crystal, symmetry, method, result
tetragonal Sr4Ba5, I4/mmm, r2SCAN, nearest neighbours (Sr–Sr) 4.22 Å; nearest neighbours (Ba–Ba) 4.30 Å
orthorhombic GaNi2Y6, Immm, r2SCAN, formation energy -0.35 eV per atom
Sc4MgHf2, R-3m, r2SCAN, mean Bader basin volume (Sc) 20.6 Å³; mean Bader basin volume (Mg) 22.2 Å³; mean Bader basin volume (Hf) 27.0 Å³
Ta2NbW, P4/mmm, r2SCAN, volume 17.4 Å³ per atom
triclinic KGe2VCl8, P-1, r2SCAN+U+rVV10, "electrons per atom (filled shells, K 3p) 6.0; band centre from the valence band top (filled shells, K 3p) -12.62 eV; electrons per atom (filled shells, Ge 4s) 1.9; band centre from the valence band top (filled shells, Ge 4s) -5.80 eV; electrons per atom (filled shells, Ge 4p) 1.5; electrons per atom (filled shells, V 3d) 3.4"
Cu2AgZn3, P4/mmm, r2SCAN, wavelength (dip in reflectance) 510 nm; reflectance (dip in reflectance) 44 %
cubic trimagnesium diarsenide (Mg3As2), Ia-3, r2SCAN, elastic constant (C11) 85.3 GPa; elastic constant (C12) 39.1 GPa; elastic constant (C44) 37.4 GPa
triclinic VCuP2S6, P1, r2SCAN+rVV10, other spins edge below the valence band top 0.46 eV; other spins edge above the conduction band bottom 0.99 eV